- SiGe7 (space group P-43m): r2SCAN+rVV10 (remark: doubtful: it includes the strain energy of another functional's geometry) ΔE_mix vs. Fd-3m Si and Fd-3m Ge 5.397 meV/atom